First-principles data

Formula	Space group	System	Method	Remark	Result
β-Si3N4	-	V_N–Mg_Si pair, at the N site with 3 Si neighbors (average distance 1.73 Å), spin moment 0 μB in the +1 charge state and 1 μB in the 0 charge state	DFT (r2SCAN)	a lower electronic state was found; one charge is never the lowest (negative U); such energies were too low in their lab check	classical (Franck-Condon) emission energy for radiative electron capture at charge +1 1.95 eV; Franck-Condon photoionization energy for hole release from charge +1 3.04 eV
monoclinic HfO2	#14	point defect Ir_i, net magnetization 1 μB (q = 0), 0 μB (q = -1), metastable geometry for q = 0	hybrid DFT (HSE06)	one charge is never the lowest (negative U); such energies were too low in their lab check	classical (Franck-Condon) emission energy for radiative electron capture at charge 0 1.20 eV; vertical excitation energy from the defect level to the CBM, initial charge state -1 3.35 eV
ZnO	-	point defect N_O, net spin moment: 2 μB for charge +1, 1 μB for charge 0	DFT (r2SCAN)	one charge is never the lowest (negative U); one charge would lose its carrier to a band; such energies were too low in their lab check	classical (Franck-Condon) emission energy for radiative electron capture at charge +1 1.07 eV; Franck-Condon photoionization energy for hole release from charge +1 0.19 eV
GaN	-	point defect Au_Ga, net spin moment: 2 μB for charge 0, 1 μB for charge -1	DFT (r2SCAN)	such energies were too low in their lab check	classical (Franck-Condon) emission energy for radiative electron capture at charge 0 0.81 eV; vertical excitation energy from the defect level to the CBM, initial charge state -1 1.62 eV; classical (Franck-Condon) emission energy for radiative hole capture at charge -1 0.75 eV; Franck-Condon photoionization energy for hole release from charge 0 1.55 eV
Si	-	point defect Pd_Si, net spin moment: 0 μB for charge +2, 1 μB for charge +1	HISS	such values missed their lab check	classical (Franck-Condon) emission energy for radiative electron capture at charge +2 1.16 eV; Franck-Condon photoionization energy for hole release from charge +2 0.26 eV
4H-SiC	-	point defect Mo_Si, k configuration on the Si sublattice, M(q = +1) = 1 μ_B, M(q = 0) = 2 μ_B	hybrid DFT (HSE06)	such energies were too low in their lab check	classical (Franck-Condon) emission energy for radiative electron capture at charge +1 1.61 eV; vertical excitation energy from the defect level to the CBM, initial charge state 0 2.28 eV; classical (Franck-Condon) emission energy for radiative hole capture at charge 0 0.86 eV; Franck-Condon photoionization energy for hole release from charge +1 1.53 eV
α-quartz SiO2	#154	point defect Hg_Si, net magnetization 1 μB (q = -1), 0 μB (q = -2), metastable geometry for q = -1	DFT (r2SCAN)	such energies were too low in their lab check	classical (Franck-Condon) emission energy for radiative electron capture at charge -1 2.66 eV; vertical excitation energy from the defect level to the CBM, initial charge state -2 4.31 eV; classical (Franck-Condon) emission energy for radiative hole capture at charge -2 2.29 eV; Franck-Condon photoionization energy for hole release from charge -1 3.95 eV
m-ZrO2	-	point defect Ru_Zr, net magnetization 1 μB (q = -3), 0 μB (q = -4), metastable geometry for q = -3	DD-r2SCAN	one charge is never the lowest (negative U); a lower electronic state was found; the host also self-traps holes; such values missed their lab check	classical (Franck-Condon) emission energy for radiative hole capture at charge -4 3.42 eV